Computed values

ordered Mg0.6Zn0.4O (R-3m), +1.6% biaxial strain in the (0001) plane, other dimensions held
functional: r2SCAN
energy relative to the unstrained cell: 6.191 meV/atom
mean in-plane stress, positive in tension: 6.597 GPa